Simulation summary

PET-OMat-S (machine-learned potential) run on orthorhombic V2NiPt3Si6 [Fmm2] finished: Voigt–Reuss–Hill shear modulus = 37.77 GPa, VRH-averaged elastic modulus E = 104.9 GPa, Γ-point frequency of the computational cell's topmost phonon branch = 373.4 cm^-1, enthalpy of mixing ΔH_mix from the P-4m2 end members VNi2Si3 and VPt2Si3 = 5.095 meV per atom, Hill-averaged Poisson ratio = 0.388, isotropic aggregate VP = 5.056 km s⁻¹
PET-OMAD-S (machine-learned potential) run on AgCu3Al2 [P3m1] finished: Voigt–Reuss–Hill shear modulus = 42.30 GPa, VRH-averaged elastic modulus E = 113.7 GPa, second-order elastic constant C11 = 183.1 GPa, second-order elastic constant C12 = 105.7 GPa, second-order elastic constant C13 = 72.00 GPa, second-order elastic constant C33 = 231.0 GPa
PET-OMat-S (machine-learned potential) run on W3GeSi5 [Fmm2] finished: Voigt–Reuss–Hill shear modulus = 151.5 GPa, VRH-averaged elastic modulus E = 365.4 GPa, Hill-averaged Poisson ratio = 0.206
PET-OMat-S (machine-learned potential) run on cubic LiTi3Co8Si4 [Pm-3m] finished: Voigt–Reuss–Hill shear modulus = 101.2 GPa, VRH-averaged elastic modulus E = 257.7 GPa, Γ-point frequency of the computational cell's topmost phonon branch = 465.5 cm^-1, enthalpy of mixing ΔH_mix from the Fm-3m end members TiCo2Si and LiCo2Si = -17.77 meV per atom, Hill-averaged Poisson ratio = 0.274, isotropic aggregate VP = 6.997 km s⁻¹
r2SCAN run on monoclinic AuAlSeS [Cm] finished: Voigt–Reuss–Hill shear modulus = 27.45 GPa, VRH-averaged elastic modulus E = 73.67 GPa, enthalpy of mixing ΔH_mix from the R-3m end members AuAlS2 and AuAlSe2 = 6.339 meV per atom, Hill-averaged Poisson ratio = 0.342, isotropic aggregate VP = 4.164 km s⁻¹, aggregate shear-wave velocity VS = 2.040 km s⁻¹
PET-OMat-S (machine-learned potential) run on orthorhombic K2NaI3 [Immm] finished: Voigt–Reuss–Hill shear modulus = 6.00 GPa, VRH-averaged elastic modulus E = 15.31 GPa, Hill-averaged Poisson ratio = 0.276, isotropic aggregate VP = 2.486 km s⁻¹, aggregate shear-wave velocity VS = 1.383 km s⁻¹, Debye temperature from elastic constants = 131.4 K
r²SCAN+D3(BJ) run on monoclinic Sb2TeSeBr2 [Pm] finished: Voigt–Reuss–Hill shear modulus = 12.56 GPa, VRH-averaged elastic modulus E = 31.79 GPa, enthalpy of mixing ΔH_mix from the P3m1 end members SbTeBr and SbSeBr = 3.713 meV per atom, Hill-averaged Poisson ratio = 0.265
PET-MAD-S 1.6 (machine-learned potential) run on tetragonal Ru3CuAl4 [P4/mmm] finished: Voigt–Reuss–Hill shear modulus = 113.7 GPa, VRH-averaged elastic modulus E = 284.3 GPa, second-order elastic constant C11 = 352.5 GPa, second-order elastic constant C12 = 95.14 GPa, second-order elastic constant C13 = 124.6 GPa, second-order elastic constant C33 = 317.3 GPa
MEAM (force field) run on orthorhombic MnFe7 [Cmmm] finished: Voigt–Reuss–Hill shear modulus = 81.42 GPa, VRH-averaged elastic modulus E = 210.5 GPa, Hill-averaged Poisson ratio = 0.292, isotropic aggregate VP = 5.947 km s⁻¹, aggregate shear-wave velocity VS = 3.222 km s⁻¹, Debye temperature from elastic constants = 470.2 K
r2SCAN run on monoclinic Li3AcAs2 [C2/m] finished: Voigt–Reuss–Hill shear modulus = 38.77 GPa, VRH-averaged elastic modulus E = 92.68 GPa, Hill-averaged Poisson ratio = 0.195, isotropic aggregate VP = 4.372 km s⁻¹, aggregate shear-wave velocity VS = 2.690 km s⁻¹, Debye temperature from elastic constants = 322.7 K
SevenNet-l3i5 (machine-learned potential) run on trigonal AlSiO3 [P-31m] finished: Voigt–Reuss–Hill shear modulus = 70.60 GPa, VRH-averaged elastic modulus E = 177.1 GPa, second-order elastic constant C11 = 328.6 GPa, second-order elastic constant C12 = 96.65 GPa, second-order elastic constant C13 = 49.41 GPa, second-order elastic constant C33 = 140.3 GPa
MACE-MPA-0 (machine-learned potential) run on monoclinic Sr2Ru3O8 [C2/m] finished: Voigt–Reuss–Hill shear modulus = 21.57 GPa, VRH-averaged elastic modulus E = 60.13 GPa, Hill-averaged Poisson ratio = 0.394, isotropic aggregate VP = 4.740 km s⁻¹, aggregate shear-wave velocity VS = 1.984 km s⁻¹, Debye temperature from elastic constants = 276.3 K
SevenNet-0 (machine-learned potential) run on rhombohedral PdGaO2 [R-3m] finished: Voigt–Reuss–Hill shear modulus = 61.85 GPa, VRH-averaged elastic modulus E = 165.5 GPa, second-order elastic constant C11 = 236.1 GPa, second-order elastic constant C12 = 112.0 GPa, second-order elastic constant C13 = 106.5 GPa, second-order elastic constant C33 = 470.2 GPa
r2SCAN run on Ga2BN2As [Imm2] finished: Voigt–Reuss–Hill shear modulus = 107.5 GPa, VRH-averaged elastic modulus E = 265.1 GPa, Hill-averaged Poisson ratio = 0.233, isotropic aggregate VP = 7.321 km s⁻¹, aggregate shear-wave velocity VS = 4.318 km s⁻¹, Debye temperature from elastic constants = 619.5 K
PET-MAD-S 1.6 (machine-learned potential) run on tetragonal Hg2PoTe [P4/mmm] finished: Voigt–Reuss–Hill shear modulus = 17.44 GPa, VRH-averaged elastic modulus E = 46.84 GPa, enthalpy of mixing ΔH_mix from the Fm-3m end members HgPo and HgTe = 3.518 meV per atom, Hill-averaged Poisson ratio = 0.343, isotropic aggregate VP = 2.644 km s⁻¹, aggregate shear-wave velocity VS = 1.293 km s⁻¹
PET-MAD-S 1.6 (machine-learned potential) run on orthorhombic Ca4Ag2CN [Amm2] finished: Voigt–Reuss–Hill shear modulus = 23.82 GPa, VRH-averaged elastic modulus E = 61.25 GPa, Γ-point frequency of the computational cell's topmost phonon branch = 453.5 cm^-1, enthalpy of mixing ΔH_mix from the Cmcm end members Ca2AgN and Ca2AgC = 1.762 meV per atom, Hill-averaged Poisson ratio = 0.286, isotropic aggregate VP = 4.486 km s⁻¹
PET-OMAD-S (machine-learned potential) run on tetragonal TaNbW4Mo10 [P4/mmm] finished: Voigt–Reuss–Hill shear modulus = 96.64 GPa, VRH-averaged elastic modulus E = 257.7 GPa, Γ-point frequency of the computational cell's topmost phonon branch = 266.1 cm^-1, enthalpy of mixing ΔH_mix from the I4/mmm end members NbW2Mo5 and TaW2Mo5 = 0.207 meV per atom, Hill-averaged Poisson ratio = 0.334, isotropic aggregate VP = 5.444 km s⁻¹
SevenNet-l3i5 (machine-learned potential) run on orthorhombic YBiO2Se [Cmcm] finished: Voigt–Reuss–Hill shear modulus = 20.51 GPa, VRH-averaged elastic modulus E = 56.54 GPa, Γ-point frequency of the computational cell's topmost phonon branch = 515.1 cm^-1, enthalpy of mixing ΔH_mix from the I4/mmm end members Bi2O2Se and Y2O2Se = 11.99 meV per atom, Hill-averaged Poisson ratio = 0.379, isotropic aggregate VP = 3.809 km s⁻¹
PET-OMat-S (machine-learned potential) run on Pt7Cu5 [C2/m] finished: Voigt–Reuss–Hill shear modulus = 57.07 GPa, VRH-averaged elastic modulus E = 156.1 GPa, Hill-averaged Poisson ratio = 0.368, isotropic aggregate VP = 4.081 km s⁻¹, aggregate shear-wave velocity VS = 1.867 km s⁻¹, Debye temperature from elastic constants = 258.5 K
SOGGA run on cubic NaSrAs [F-43m] finished: Voigt–Reuss–Hill shear modulus = 17.37 GPa, VRH-averaged elastic modulus E = 44.09 GPa, second-order elastic constant C11 = 61.33 GPa, second-order elastic constant C12 = 17.07 GPa, second-order elastic constant C44 = 14.77 GPa
rVV10 run on SnBiSe [P3m1] finished: Voigt–Reuss–Hill shear modulus = 17.80 GPa, VRH-averaged elastic modulus E = 45.42 GPa, second-order elastic constant C11 = 73.54 GPa, second-order elastic constant C12 = 23.60 GPa, second-order elastic constant C13 = 23.20 GPa, second-order elastic constant C33 = 36.01 GPa
PET-OMat-S (machine-learned potential) run on orthorhombic IrNi6Cu2Ag3 [Immm] finished: Voigt–Reuss–Hill shear modulus = 55.23 GPa, VRH-averaged elastic modulus E = 148.7 GPa, Γ-point frequency of the computational cell's topmost phonon branch = 248.4 cm^-1, enthalpy of mixing ΔH_mix from the Immm end members IrNi6Cu5 and IrNi6Ag5 = 41.48 meV per atom, Hill-averaged Poisson ratio = 0.346, isotropic aggregate VP = 4.694 km s⁻¹
PET-OMat-S (machine-learned potential) run on hexagonal TaW3N4 [P-6m2] finished: Voigt–Reuss–Hill shear modulus = 138.9 GPa, VRH-averaged elastic modulus E = 367.9 GPa, second-order elastic constant C11 = 589.2 GPa, second-order elastic constant C12 = 194.0 GPa, second-order elastic constant C13 = 259.0 GPa, second-order elastic constant C33 = 539.8 GPa
PET-MAD-S 1.6 (machine-learned potential) run on RbAgZnS2 [Cmme] finished: Voigt–Reuss–Hill shear modulus = 8.21 GPa, VRH-averaged elastic modulus E = 22.00 GPa, Hill-averaged Poisson ratio = 0.340, isotropic aggregate VP = 2.833 km s⁻¹, aggregate shear-wave velocity VS = 1.394 km s⁻¹, Debye temperature from elastic constants = 158.6 K
MACE-MPA-0 (machine-learned potential) run on V2RhC [R3m] finished: Voigt–Reuss–Hill shear modulus = 80.09 GPa, VRH-averaged elastic modulus E = 212.3 GPa, second-order elastic constant C11 = 331.3 GPa, second-order elastic constant C12 = 140.1 GPa, second-order elastic constant C13 = 136.1 GPa, second-order elastic constant C33 = 340.6 GPa
MACE-MPA-0 (machine-learned potential) run on tetragonal Ta2MnFe [P4/mmm] finished: Voigt–Reuss–Hill shear modulus = 99.82 GPa, VRH-averaged elastic modulus E = 263.3 GPa, second-order elastic constant C11 = 386.0 GPa, second-order elastic constant C12 = 164.2 GPa, second-order elastic constant C13 = 169.6 GPa, second-order elastic constant C33 = 400.4 GPa
PET-OMat-S (machine-learned potential) run on cubic Mg2Pt6B [Fm-3m] finished: Voigt–Reuss–Hill shear modulus = 58.13 GPa, VRH-averaged elastic modulus E = 157.6 GPa, second-order elastic constant C11 = 246.2 GPa, second-order elastic constant C12 = 150.3 GPa, second-order elastic constant C44 = 66.12 GPa, Hill-averaged Poisson ratio = 0.356
PET-MAD-S 1.6 (machine-learned potential) run on Ta4GaC3 [P63/mmc] finished: Voigt–Reuss–Hill shear modulus = 99.89 GPa, VRH-averaged elastic modulus E = 256.5 GPa, second-order elastic constant C11 = 293.9 GPa, second-order elastic constant C12 = 124.5 GPa, second-order elastic constant C13 = 158.9 GPa, second-order elastic constant C33 = 314.8 GPa
SevenNet-0 (machine-learned potential) run on monoclinic Sr4Ni4Sn2Si3Ge3 [Cm] finished: Voigt–Reuss–Hill shear modulus = 19.77 GPa, VRH-averaged elastic modulus E = 54.10 GPa, Γ-point frequency of the computational cell's topmost phonon branch = 296.9 cm^-1, enthalpy of mixing ΔH_mix from the Cm end members Sr2Ni2SnSi3 and Sr2Ni2SnGe3 = 3.097 meV per atom, Hill-averaged Poisson ratio = 0.368, isotropic aggregate VP = 4.099 km s⁻¹
MACE-MPA-0 (machine-learned potential) run on cubic Np4AsP3 [Im-3m] finished: Voigt–Reuss–Hill shear modulus = 24.19 GPa, VRH-averaged elastic modulus E = 67.99 GPa, Γ-point frequency of the computational cell's topmost phonon branch = 247.1 cm^-1, Hill-averaged Poisson ratio = 0.405, isotropic aggregate VP = 3.609 km s⁻¹, aggregate shear-wave velocity VS = 1.439 km s⁻¹
MACE-MPA-0 (machine-learned potential) run on trigonal InGeGaTe3 [P3m1] finished: Voigt–Reuss–Hill shear modulus = 20.30 GPa, VRH-averaged elastic modulus E = 52.51 GPa, second-order elastic constant C11 = 68.69 GPa, second-order elastic constant C12 = 26.14 GPa, second-order elastic constant C13 = 31.89 GPa, second-order elastic constant C33 = 63.91 GPa
PET-OMat-S (machine-learned potential) run on cubic CaPdBi [F-43m] finished: Voigt–Reuss–Hill shear modulus = 20.09 GPa, VRH-averaged elastic modulus E = 53.73 GPa, second-order elastic constant C11 = 88.41 GPa, second-order elastic constant C12 = 38.28 GPa, second-order elastic constant C44 = 17.32 GPa, Hill-averaged Poisson ratio = 0.337